Calculated properties

Formula, Case, Functional, Remark, Log10 of the forward rate constant in s⁻¹ (200 °C), Log10 of the forward rate constant in s⁻¹ (300 °C), Log10 of the forward rate constant in s⁻¹ (400 °C)
the reaction Rh(MeCp)(chd)* → Rh(cyclo[C(CH2)CHCHCHCH])(chd)* + H* on Rh(211) precovered with 7.9 O per nm², "1.78 nm² cell, chd: 1,3-cyclohexadiene", harmonic transition-state theory on RPBE//rev-vdW-DF2, "the layer rearranges into a higher form than its reference, and a lower one may exist; an adsorbate's ring lies on the surface, and has nearly left its metal; may be too fast, as any rise to the separated fragments isn't counted; the reactant is unbound in this method, so this means little", 5.0, 6.4, 7.3